Computed values

compound & space group & functional & result \\
\hline
FeB2 & Pnma & r2SCAN & elongation of the Wulff shape 1.09; flatness of the Wulff polyhedron 1.16; fractional area of the dominant set of symmetry-equivalent faces on the Wulff polyhedron 22 %; weighted surface energy of the Wulff shape 3.03 J/m^2; energy of formation of a 5 nm nanocrystal 0.032 eV/atom; degree of sphericity of the equilibrium crystal habit 0.947 \\
RbNdW2O8 & C2/c & r2SCAN & elongation of the Wulff shape 1.253; flatness of the Wulff polyhedron 1.11; fractional area of the dominant set of symmetry-equivalent faces on the Wulff polyhedron 36 %; weighted surface energy of the Wulff shape 0.69 J/m^2; energy of formation of a 5 nm nanocrystal -2.673 eV/atom; degree of sphericity of the equilibrium crystal habit 0.91 \\
LiYbBi & Pnma & r2SCAN+rVV10 & elongation of the Wulff shape 1.05; flatness of the Wulff polyhedron 1.01; fractional area of the dominant set of symmetry-equivalent faces on the Wulff polyhedron 30 %; weighted surface energy of the Wulff shape 0.826 J/m^2; energy of formation of a 5 nm nanocrystal -0.734 eV/atom; degree of sphericity of the equilibrium crystal habit 0.95 \\
τ-boride Ti3Co20B6 & - & r2SCAN & elongation of the Wulff shape 1; flatness of the Wulff polyhedron 1; weighted surface energy of the Wulff shape 2.76 J/m^2; energy of formation of a 5 nm nanocrystal -0.062 eV/atom; degree of sphericity of the equilibrium crystal habit 0.98 \\
NaLi6Sn2 & Pnnm & r2SCAN+rVV10 & elongation of the Wulff shape 1.02; flatness of the Wulff polyhedron 1.041; fractional area of the dominant set of symmetry-equivalent faces on the Wulff polyhedron 33 %; weighted surface energy of the Wulff shape 0.61 J/m^2; energy of formation of a 5 nm nanocrystal -0.293 eV/atom; degree of sphericity of the equilibrium crystal habit 0.91 \\
Gd2Ni2Al & Immm & r2SCAN & elongation of the Wulff shape 1.06; flatness of the Wulff polyhedron 1.113; fractional area of the dominant set of symmetry-equivalent faces on the Wulff polyhedron 41 %; weighted surface energy of the Wulff shape 1.28 J/m^2; energy of formation of a 5 nm nanocrystal -0.275 eV/atom; degree of sphericity of the equilibrium crystal habit 0.95 \\
GdUTe6 & Amm2 & r2SCAN+rVV10 & elongation of the Wulff shape 1.04; flatness of the Wulff polyhedron 2.95; fractional area of the dominant set of symmetry-equivalent faces on the Wulff polyhedron 57 %; weighted surface energy of the Wulff shape 0.36 J/m^2; energy of formation of a 5 nm nanocrystal -0.849 eV/atom \\
SrNi3 & P6_3/mmc & r2SCAN & elongation of the Wulff shape 1; flatness of the Wulff polyhedron 1.2; fractional area of the dominant set of symmetry-equivalent faces on the Wulff polyhedron 25 %; weighted surface energy of the Wulff shape 1.31 J/m^2; energy of formation of a 5 nm nanocrystal 0.181 eV/atom; degree of sphericity of the equilibrium crystal habit 0.95 \\
chalcopyrite CdSiAs2 & I-42d & r2SCAN+rVV10 & elongation of the Wulff shape 1; flatness of the Wulff polyhedron 1; fractional area of the dominant set of symmetry-equivalent faces on the Wulff polyhedron 54 %; weighted surface energy of the Wulff shape 0.79 J/m^2; energy of formation of a 5 nm nanocrystal -0.037 eV/atom; degree of sphericity of the equilibrium crystal habit 0.92 \\
HfMnSi & Pnma & r2SCAN & elongation of the Wulff shape 1.039; flatness of the Wulff polyhedron 1.02; fractional area of the dominant set of symmetry-equivalent faces on the Wulff polyhedron 36 %; weighted surface energy of the Wulff shape 2.13 J/m^2; energy of formation of a 5 nm nanocrystal -0.461 eV/atom; degree of sphericity of the equilibrium crystal habit 0.95 \\
Ca2Zn3Ga5 & Ibam & r2SCAN+rVV10 & elongation of the Wulff shape 1.14; flatness of the Wulff polyhedron 1.01; weighted surface energy of the Wulff shape 1.125 J/m^2; energy of formation of a 5 nm nanocrystal -0.254 eV/atom; degree of sphericity of the equilibrium crystal habit 0.95 \\
Ca9Sn3O2 & P-3m1 & r2SCAN+rVV10 & elongation of the Wulff shape 1; flatness of the Wulff polyhedron 1; fractional area of the dominant set of symmetry-equivalent faces on the Wulff polyhedron 36 %; weighted surface energy of the Wulff shape 0.95 J/m^2; energy of formation of a 5 nm nanocrystal -1.284 eV/atom; degree of sphericity of the equilibrium crystal habit 0.95 \\
ordered HgTe0.75Se0.25 & P-4m2 & r2SCAN+rVV10 & elongation of the Wulff shape 1.04; flatness of the Wulff polyhedron 1; fractional area of the dominant set of symmetry-equivalent faces on the Wulff polyhedron 39 %; weighted surface energy of the Wulff shape 0.24 J/m^2; energy of formation of a 5 nm nanocrystal -0.105 eV/atom; degree of sphericity of the equilibrium crystal habit 0.92 \\
V2WO6 & P42/mnm & r2SCAN & elongation of the Wulff shape 1.52; flatness of the Wulff polyhedron 1; fractional area of the dominant set of symmetry-equivalent faces on the Wulff polyhedron 61 %; weighted surface energy of the Wulff shape 1.047 J/m^2; energy of formation of a 5 nm nanocrystal -2.446 eV/atom \\
MnNi2 & I4_1/amd & r2SCAN & elongation of the Wulff shape 1; flatness of the Wulff polyhedron 1.04; weighted surface energy of the Wulff shape 2.20 J/m^2; energy of formation of a 5 nm nanocrystal 0.006 eV/atom; degree of sphericity of the equilibrium crystal habit 0.96 \\
Sc5CO5 & C2/m & r2SCAN & elongation of the Wulff shape 1.06; flatness of the Wulff polyhedron 1.03; fractional area of the dominant set of symmetry-equivalent faces on the Wulff polyhedron 32 %; weighted surface energy of the Wulff shape 1.19 J/m^2; energy of formation of a 5 nm nanocrystal -2.964 eV/atom; degree of sphericity of the equilibrium crystal habit 0.83 \\
MnAl2Si & P6_3/mmc & r2SCAN & elongation of the Wulff shape 1.09; flatness of the Wulff polyhedron 1; fractional area of the dominant set of symmetry-equivalent faces on the Wulff polyhedron 41 %; weighted surface energy of the Wulff shape 1.50 J/m^2; energy of formation of a 5 nm nanocrystal -0.026 eV/atom; degree of sphericity of the equilibrium crystal habit 0.97 \\
Fe2CoSn3 & Cmmm & r2SCAN & elongation of the Wulff shape 1.03; flatness of the Wulff polyhedron 1.038; weighted surface energy of the Wulff shape 0.96 J/m^2; energy of formation of a 5 nm nanocrystal 0.226 eV/atom; degree of sphericity of the equilibrium crystal habit 0.93 \\
zinc-blende GaBi & - & r2SCAN & elongation of the Wulff shape 1; flatness of the Wulff polyhedron 1; fractional area of the dominant set of symmetry-equivalent faces on the Wulff polyhedron 97 %; weighted surface energy of the Wulff shape 0.411 J/m^2; energy of formation of a 5 nm nanocrystal 0.083 eV/atom; degree of sphericity of the equilibrium crystal habit 0.91 \\
Ti8Nb2CrSb5 & I422 & r2SCAN & elongation of the Wulff shape 1.02; flatness of the Wulff polyhedron 1; fractional area of the dominant set of symmetry-equivalent faces on the Wulff polyhedron 24 %; weighted surface energy of the Wulff shape 1.49 J/m^2; energy of formation of a 5 nm nanocrystal -0.239 eV/atom; degree of sphericity of the equilibrium crystal habit 0.97 \\
MgAs2O6 & P-31m & r2SCAN+rVV10 & elongation of the Wulff shape 1; flatness of the Wulff polyhedron 1.48; fractional area of the dominant set of symmetry-equivalent faces on the Wulff polyhedron 51 %; weighted surface energy of the Wulff shape 1.26 J/m^2; energy of formation of a 5 nm nanocrystal -1.741 eV/atom; degree of sphericity of the equilibrium crystal habit 0.93 \\
Ta8Fe & I4/mmm & r2SCAN & elongation of the Wulff shape 1.01; flatness of the Wulff polyhedron 1; weighted surface energy of the Wulff shape 2.64 J/m^2; energy of formation of a 5 nm nanocrystal 0.379 eV/atom; degree of sphericity of the equilibrium crystal habit 0.96 \\
LiZnGe & P-6m2 & r2SCAN+rVV10 & elongation of the Wulff shape 1; flatness of the Wulff polyhedron 1.4; fractional area of the dominant set of symmetry-equivalent faces on the Wulff polyhedron 35 %; weighted surface energy of the Wulff shape 0.88 J/m^2; energy of formation of a 5 nm nanocrystal -0.151 eV/atom; degree of sphericity of the equilibrium crystal habit 0.91 \\
Ca2CrNbO6 & P21/c & r2SCAN & elongation of the Wulff shape 1.01; flatness of the Wulff polyhedron 1.02; fractional area of the dominant set of symmetry-equivalent faces on the Wulff polyhedron 24 %; weighted surface energy of the Wulff shape 1.48 J/m^2; energy of formation of a 5 nm nanocrystal -2.943 eV/atom; degree of sphericity of the equilibrium crystal habit 0.939 \\
LaTh3S4 & C2/m & r2SCAN & elongation of the Wulff shape 1; flatness of the Wulff polyhedron 1.011; weighted surface energy of the Wulff shape 0.83 J/m^2; energy of formation of a 5 nm nanocrystal -1.947 eV/atom; degree of sphericity of the equilibrium crystal habit 0.81 \\
Ta2AlC MAX phase & P63/mmc & r2SCAN & elongation of the Wulff shape 1.2; flatness of the Wulff polyhedron 1; fractional area of the dominant set of symmetry-equivalent faces on the Wulff polyhedron 47 %; weighted surface energy of the Wulff shape 2.48 J/m^2; energy of formation of a 5 nm nanocrystal -0.309 eV/atom; degree of sphericity of the equilibrium crystal habit 0.93 \\
ordered Mg0.75Zn0.25S & P-43m & r2SCAN & elongation of the Wulff shape 1; flatness of the Wulff polyhedron 1; fractional area of the dominant set of symmetry-equivalent faces on the Wulff polyhedron 100 %; weighted surface energy of the Wulff shape 0.638 J/m^2; energy of formation of a 5 nm nanocrystal -1.353 eV/atom; degree of sphericity of the equilibrium crystal habit 0.90 \\
zircon-type YAsO4 & I41/amd & r2SCAN & elongation of the Wulff shape 1.72; flatness of the Wulff polyhedron 1; fractional area of the dominant set of symmetry-equivalent faces on the Wulff polyhedron 63 %; weighted surface energy of the Wulff shape 0.87 J/m^2; energy of formation of a 5 nm nanocrystal -2.521 eV/atom; degree of sphericity of the equilibrium crystal habit 0.84 \\
CdAs2O6 & P-31m & r2SCAN & elongation of the Wulff shape 1; flatness of the Wulff polyhedron 1.27; weighted surface energy of the Wulff shape 0.93 J/m^2; energy of formation of a 5 nm nanocrystal -1.324 eV/atom; degree of sphericity of the equilibrium crystal habit 0.92; A({0001})/A_total from the Wulff construction 0.1 % \\
CuZn2GaTe4 & I-42m & r2SCAN+rVV10 & elongation of the Wulff shape 1.03; flatness of the Wulff polyhedron 1; fractional area of the dominant set of symmetry-equivalent faces on the Wulff polyhedron 60 %; weighted surface energy of the Wulff shape 0.486 J/m^2; energy of formation of a 5 nm nanocrystal -0.313 eV/atom; degree of sphericity of the equilibrium crystal habit 0.91 \\
CoPd8 & I4/mmm & r2SCAN & elongation of the Wulff shape 1.03; flatness of the Wulff polyhedron 1; fractional area of the dominant set of symmetry-equivalent faces on the Wulff polyhedron 56 %; weighted surface energy of the Wulff shape 1.634 J/m^2; energy of formation of a 5 nm nanocrystal 0.169 eV/atom; degree of sphericity of the equilibrium crystal habit 0.94 \\
Sr2EuSbO6 & P21/c & r2SCAN & elongation of the Wulff shape 1.007; flatness of the Wulff polyhedron 1.02; fractional area of the dominant set of symmetry-equivalent faces on the Wulff polyhedron 24 %; weighted surface energy of the Wulff shape 1.17 J/m^2; energy of formation of a 5 nm nanocrystal -2.601 eV/atom; degree of sphericity of the equilibrium crystal habit 0.94 \\